Computed values

amorphous InGaZnO4, Ga atom (bonded to 4 O; 3.19 Å from the defect) at interstitial H (charge -1; as a hydroxyl; nearest metals Zn at 2.3 Å, Ga at 2.5 Å, Zn at 2.8 Å, Ga at 2.9 Å and Ga at 3.2 Å); LAK on r²SCAN geometries (remark: such values missed their lab check; a learned potential made the glass; it may ionize in a larger cell; metals trap two of the electrons, and in HSE06 such forms are almost never as stable as charge +1; includes a lasting rearrangement of the glass); nuclear quadrupole coupling constant C_Q of ⁷¹Ga: -14.7 MHz